Simulation summary

Calculations on InVSbO6 (C2/c) with r2SCAN+U yield a B_0 of 173 GPa.